Within HSE06 on r²SCAN geometries, an O atom (bonded to 3 In and 1 Ga at 1.92 to 2.42 Å) in amorphous In-Ga oxide (In:Ga = 1:1) (defect-free, quenched sample 1) (remark: such values missed their lab check; a learned potential made the glass) is found to have a ¹⁷O C_Q of -3.91 MHz.
Within HSE06 on r²SCAN+rVV10 geometries, vacancy-compensated Al-doped Pca2₁ Hf0.5Zr0.5O2, Al on 6.25% of cation sites and vacancies on 1.56% of O sites ((001) film, -2% biaxial strain, Hf15Zr15Al2O63 SQS cell, homogeneous polarization switching with polar and spacer layers interchanged) is found to have a computed bandgap energy (at the transition state) of 5.2 eV.
the gas-phase ligand exchange Cu(dmap)2 + SiH2Cl2 → Cu(dmap)Cl + SiH2ClOCH(CH2N(CH3)2)(CH3) (dmap: 1-dimethylamino-2-propoxide) was studied in PBE0-D3(BJ)//ωB97X-D3(BJ) (remark: not checked against measurements), where its Δ_rH(298 K) equals -39.3 kJ/mol.
Within transition-state theory on optB88-vdW//r²SCAN+rVV10, ZrCl4 adsorbed on a full inhibitor layer of (dimethylamino)trimethylsilane (bound by SiMe3(NMe2) → SiC5H14N* + ½ H2; 2.0 per nm²), less one molecule per cell, on W(110) (clean surface) (1.48 nm² periodic slab model) (remark: not checked against measurements; with estimated vibrations) is found to have a molecular desorption activation energy from the local Arrhenius slope at 250 °C of 3.51 eV, a log10 k_des (k_des in s⁻¹) for desorption of the intact molecule at 150 °C of -24.2, a log10 k_des (k_des in s⁻¹) for desorption of the intact molecule at 250 °C of -16.2 and a log10 k_des (k_des in s⁻¹) for desorption of the intact molecule at 350 °C of -10.8.
the unimolecular decomposition of OsCl4(g) to OsCl3(g) and Cl(g) was studied in CCSD(T)//ωB97X-D3(BJ) (remark: not checked against measurements; a ground state's spin is unsure), where its bond dissociation energy at 0 K equals 2.72 eV.
Within r²SCAN+rVV10, a free-standing (001) film of 6 cation layers cut from polar orthorhombic (Pca21) HfO2 (polar axis c, 1×2 cell, with 2 × (OH⁻ added on the positive face and H⁺ added on the negative face), doped with 2 La for Hf and 1 O vacancy per 52 Å² cell, dopants in the outermost cation layer at the polarization's negative face) (remark: not checked against measurements; includes a lasting rearrangement of the host; sensitive to the arrangement of H) is found to have a doping-induced change in the vacuum level difference (positive polar surface minus negative polar surface) of 0.43 eV.
the loss of one H atom from adsorbed CHCHCHCHCHC to the Co(0001) surface, leaving CHCHCCHCHC* and H* was studied in rev-vdW-DF2 (remark: this method missed its lab check), where its activation barrier relative to the adsorbed reactant equals 0.72 eV.
The defect pair of interstitial oxygen and off-center fluorine substituting for aluminum in Al (aluminum) (Fm-3m) (supercell: 108 sites, separation: 3.21 Å, shared host neighbors: none, Al neighbors: 3 for F, 3 for O) was studied in DFT-r2SCAN, where its closest O-Al contact equals 1.79 Å.
a free-standing (001) film of 7 cation layers cut from θ (C2/m) Al2O3 (indexed on a 11.8 × 2.9 × 5.6 Å cell, bare) was studied in r²SCAN+rVV10 (remark: not checked against measurements), where its surface energy (mean of both faces) equals 2.1 J m⁻², its energy relative to the bulk α (corundum, R-3c) phase equals 403.1 meV per cation, its energy of the crystal that it was cut from relative to the bulk α (corundum, R-3c) phase equals 76.9 meV per cation and its size of the vacuum-level shift from one face to the other equals 1.77 eV.
Within scalar-relativistic PBE0, the isolated neutral Mn–Bi diatomic system (zero of energy at infinitely separated atoms, lowest electronic state obtained) (remark: not checked against measurements) is found to have a pair interaction energy at an interatomic distance of 0.35 Å of 7505.3 eV, a pair interaction energy at an interatomic distance of 0.4 Å of 5132.1 eV, a pair interaction energy at an interatomic distance of 0.45 Å of 3636.9 eV, a pair interaction energy at an interatomic distance of 0.5 Å of 2641.5 eV, a pair interaction energy at an interatomic distance of 0.6 Å of 1433.0 eV and a pair interaction energy at an interatomic distance of 0.7 Å of 810.0 eV.
Within scalar-relativistic Hartree-Fock, an isolated pair of neutral Cr and W atoms (lowest electronic state found, relative to the separate atoms) (remark: not checked against measurements; lacks spin-orbit coupling, which matters here) is found to have a pair interaction energy at an interatomic distance of 1 Å of 129.1 eV, a pair interaction energy at an interatomic distance of 1.1 Å of 78.37 eV, a pair interaction energy at an interatomic distance of 1.2 Å of 48.52 eV, a pair interaction energy at an interatomic distance of 1.3 Å of 30.83 eV, a pair interaction energy at an interatomic distance of 1.4 Å of 20.11 eV and a pair interaction energy at an interatomic distance of 1.5 Å of 13.55 eV.
Within r²SCAN-D4/SMD//B3LYP-D4 with no outer waters, the aqueous conversion of [Zn(NH3)5]²⁺ (trigonal bipyramidal, singlet) to [Zn(NH3)5(H2O)]²⁺ (octahedral, singlet) (water in the balanced reaction taken as liquid) (remark: not checked against measurements) is found to have a standard Gibbs energy change at 25 °C of 7.8 kJ/mol.
A H interstitial adjacent to a H interstitial in m-zirconia (charge +1, spin 1/2, about C1 symmetry, nucleus: H with 1 O at 0.98 Å and 1 Zr at 2.39 Å, part of the defect, 3.12 Å from the atom with the most spin) was studied in DD-PBE0 on HSE06 geometries (remark: this charge is never the stable one), where its ¹H Fermi contact coupling equals 0.47 MHz, its ¹H anisotropic hyperfine constant b (A∥ = a + 2b) equals 1.31 MHz and its Voronoi atomic spin population ρ equals 0.004 electrons.
A Ta interstitial in α-silicon nitride (P31c) was studied in DFT-HSE06, where its nearest-neighbour Ta–N distance, charge state +3 equals 2.32 Å, its nearest-neighbour Ta–N distance, charge state +2 equals 2.32 Å, its nearest-neighbour Ta–N distance, charge state +1 equals 2.36 Å, its nearest-neighbour Ta–N distance, charge state -1 equals 2.35 Å, its nearest-neighbour Ta–N distance, charge state -2 equals 2.16 Å and its nearest-neighbour Ta–N distance, charge state -3 equals 2.11 Å.
NO(ads) on IrSi(011) (b < a < c setting) with outermost Si layer was studied in detailed balance with unit sticking on optB88-vdW//rev-vdW-DF2 (remark: the same calculation in rev-vdW-DF2 missed its lab check on binding energies), where its log10 of the desorption rate constant in s⁻¹ at 200 °C equals 0.5, its log10 of the desorption rate constant in s⁻¹ at 300 °C equals 3.4 and its log10 of the desorption rate constant in s⁻¹ at 400 °C equals 5.4.
Within rev-vdW-DF2, solid Zr(C6H8B)(C7H7) (C6H8B has SMILES CB1C=C[CH-]C=C1, C7H7 has SMILES C1=CC=C[CH-]C=C1) (molecular solid, SG Pbca, 8 f.u./cell) is found to have a ⟨Zr–B⟩ of 2.664 Å, a ⟨Zr–C⟩ of 2.427 Å, an intermolecular d_min(B···H) of 2.68 Å, an intermolecular d_min(C···H) of 2.67 Å, a closest approach of hydrogen atoms in different molecules of 2.20 Å and an intermolecular d_min(Zr···C) of 4.27 Å.
a single oxygen vacancy near the interface between (100)-oriented orthorhombic Hf0.5Zr0.5O2 and the amorphous SiO2 beneath it (1.8 Å into the amorphous SiO2 from interface 1, total charge +1, reaction: Si-H-Si → Si-Si + H on a nearby anion) was studied in r²SCAN + harmonic transition-state theory (remark: one path at one site in one model; only H's modes are counted; no tunnelling; not checked against measurements), where its KIE (k_H/k_D) of the forward reaction at 125 °C equals 2.1, its KIE (k_H/k_D) of the forward reaction at 400 °C equals 1.7, its H/D KIE for the reverse step at 125 °C equals 4.1 and its H/D KIE for the reverse step at 400 °C equals 2.5.
Within r²SCAN + a Boltzmann size-effect model, CrB-type yttrium monosilicide (Cmcm) (monocrystalline with (110) top facet, current flow along [001], zero surface specularity) (remark: not checked against measurements; its bulk resistivity comes from a calculation that missed its lab check) is found to have an electrical resistivity as a 5 nm thin film at 295 K of 15.4 uOhm cm, an electrical resistivity as a 10 nm thin film at 295 K of 13.5 uOhm cm and an electrical resistivity as a 20 nm thin film at 295 K of 12.5 uOhm cm.
one sodium atom on an unsupported 1T-phase ZrS2 monolayer with one sulfur vacancy on the upper side (in its adsorbed configuration, reached from the upper face) was studied in r²SCAN+rVV10 (remark: this method missed its lab check), where its z coordinate relative to the sheet's mid-plane equals 3.03 Å.
the reaction RuO(dmpd)* → Ru(dmpd)* + O* on Ru(0001) (dmpd: 2,4-dimethylpentadienyl) was studied in rev-vdW-DF2 (remark: this method missed its lab check; the barrier may be far too high, as the path may not begin at the reactant's lowest pose), where its activation barrier relative to the adsorbed reactant equals 0.36 eV.
The reaction C2H5* + H* → C2H6(g) (recombinative desorption) at the two atoms of one dimer (In-C2H5 and P-H) on otherwise adsorbate-free InP(001) in the 2×4 mixed-dimer structure (2.77 nm² simulation cell) was studied in HSE06-D3(BJ)//r²SCAN+rVV10 (remark: not checked against measurements; the surface rearranged as it relaxed), where its net reaction energy to the desorbed, separated products equals -0.09 eV, its reaction energy ΔE before by-product desorption, products adsorbed equals -0.30 eV and its E_des (product) equals 0.21 eV.
gaseous MoHCl4⁺ (triplet, rearranged, cation of: tetrachlorohydridomolybdenum) was studied in ωB97X-D3(BJ), where its Mo Hirshfeld charge equals 0.70 e, its H Hirshfeld charge equals 0.20 e, its algebraically smallest Hirshfeld charge of an individual chlorine atom equals -0.05 e, its most positive Hirshfeld charge on a single Cl atom equals 0.19 e, its net Hirshfeld spin population at the Mo site equals 1.55 and its net Hirshfeld spin population at the H site equals 0.01.
Within rev-vdW-DF2//PBE0-D3(BJ), the gas-phase reaction MoOCl4 → MoCl4 + O (remark: not checked against measurements) is found to have a Δ_rH(298 K) of 553.2 kJ/mol.
Within DFT-r2SCAN, As on the Si site in low quartz (silica) (spin magnetic moments of 0 and 1 μB in charge states +1 and 0, respectively) (remark: one charge is never the lowest (negative U)) is found to have an offset ΔQ of the potential energy curve minima for charge states +1 and 0 of 5.16 amu^½ Å and a largest single-atom relaxation between charge states +1 and 0 of 0.56 Å.